Os4Cd3Si3 [C2/m] by optB86b-vdW (remark: doubtful: it includes the strain energy of another functional's geometry) -> formation energy 0.11 eV atom⁻¹
MnFe<sub>2</sub>Pd<sub>4</sub>Pt<sub>5</sub> [No. 25], ε = +2% along [010], all other strain components zero by DFT-PBE -> total magnetic moment per atom 1.10 μB/atom